Ca3Pd2 (space group P4/mbm), (100) surface, 15.4 Å film by vdW-DF-C09 (remark: doubtful: it includes the strain energy of another functional's geometry) => surface energy 1.07 J/m2
BiBr (space group P-1), Pb substituting for Bi (site 1 of 4), 1 in 16 by r²SCAN+D3(BJ) => lattice constant a 4.269 Å, lattice constant b 7.040 Å, lattice constant c 19.55 Å, mean distance from the doped site to its 5 nearest neighbours 3.053 Å, change in volume per atom -0.353 %
Ca2Ir2Al3 (space group C2/m), neutral Ca vacancy, 28-atom cell by r2SCAN => mean outward shift of the defect site's first shell of neighbours -0.022 Å, largest shift of a host atom 0.178 Å
intermetallic Ti$_6$W$_3$CoNi$_2$ (space group Cmmm) by PET-OMat-S (machine-learned potential) => transverse speed of sound in a polycrystal 2.369 km/s, elastic Debye temperature 323.3 K
SrSiO3 (space group Pm-3m), Ir substituting for Sr, 1 in 8 by vdW-DF2 => calculated gap between filled and empty levels 0.696 eV
Pb$_4$SnSe$_2$Te$_3$ (space group Imm2) by optB88-vdW => calculated band gap 0.46 eV
Ba$_3$SiO$_5$ (space group I4/mcm), Nb$_{Si}$ defect, substituted fraction x = 1/4 by mBEEF => net spin moment of the cell 1.002 μB, largest spin moment on one atom 0.656 μB
WMo$_2$O$_8$ (tungsten molybdenum oxide), freestanding sheet by PBEsol => density of states within about 0.4 eV of the Fermi level 0.278 states/eV per atom
ScPt2Zn (space group P63/mmc), (11-20) surface, 10.6 Å film by PBEsol => work function 4.50 eV
intermetallic Mg$_2$YPd (space group Cmcm), Cu$_{Pd}$ defect, substituted fraction x = 1/6 by r²SCAN+SOC (remark: doubtful: it includes the strain energy of another functional's geometry) => substitution energy 1.44 eV
Rh$_4$NiSi$_2$ (rhodium nickel silicide) (space group R-3m), (0001) facet, 13.1 Å thick layer by PBEsol => density of states within about 0.2 eV of the Fermi level 0.916 states/eV per atom, spin polarisation near the Fermi level -18.37 %, largest spin moment on one atom 0.365 μB
Zr$_6$RhSb$_2$ (zirconium rhodium antimonide) (space group P31m), Rh$_{Sb}$ (q = 0) defect, simulation box of 27 atoms by r2SCAN => density of states within about 0.4 eV of the Fermi level 0.835 states/eV per atom
intermetallic V$_5$RuGa$_2$ (space group P-4m2), Nb$_{V}$ defect (site 1 of 2), substituted fraction x = 1/20 by PBEsol => density of states within about 0.4 eV of the Fermi level 1.022 states/eV per atom
gillardite (H$_6$Cu$_3$NiO$_6$Cl$_2$), O$_{i}$ (q = 0) defect, simulation box of 36 atoms by LDA => calculated gap between filled and empty levels 0.000 eV
Pd2CuAl (space group I4/mmm), (100) surface, 8.0 Å film by r²SCAN+D3(BJ)-ATM => work function 4.64 eV
Hf2TiS4Se2, sheet by PBEsol => calculated gap between filled and empty levels 0.162 eV, calculated widest gap near the Fermi level 0.327 eV